Compound	System	Functional	Remark	Ground-state QTAIM charge of Al [e]	Bader atomic charge q(Al) in the core-hole final state, hole charge counted [e]	Adsorbate Bader electron gain in the core-hole state (overstates charge transfer)
bare amorphous Al2O3 substrate	Al atom (in C2H6Al; bonded to 2 C, and to 2 O of the surface) of reacted AlMe2Cl (split into C2H6Al (on Al and O) and Cl (on Al)), areal coverage of 0.90 per square nanometer	r²SCAN on r²SCAN+rVV10 geometries	one small patch, and a learned potential made the glass; other products may be lower	2.37	2.56	0.28